First-principles data

We ran rev-vdW-DF2 on RuOF4* → RuF4* + O* on Ru(0001) precovered with 7.9 CO/nm² (slab cell with a surface area of 1.02 nm²) and found that its Ru-O distance in the transition state (breaking bond) is 2.68 Å, its magnitude of the transition state's imaginary frequency (rigid slab) is 44 cm-1, its net Bader charge on the adsorbate in the transition state is -1.74 e and its zero-point correction to the forward barrier is -0.01 eV.